DFT results

[RPBE + transition-state theory with a kT/h prefactor] a Si dangling bond (backed by three C) near the interface of nitrided SiO2 on the polar faces of 4H-SiC, 0.7 Å into the 4H-SiC from interface 1, the Si face, (0001), of 4H-SiC against nitrided SiO2, total charge 0, reaction: Si-H → bare Si + H on a nearby anion (remark: one path at one site in one model; the same calculation in HSE06 missed its lab check): log10 of the zero-point-corrected forward rate per second (at 125 °C) = -32.9, log10 of the zero-point-corrected forward rate per second (at 400 °C) = -14.0, log10 of the zero-point-corrected reverse rate per second (at 125 °C) = 10.3, log10 of the zero-point-corrected reverse rate per second (at 400 °C) = 11.6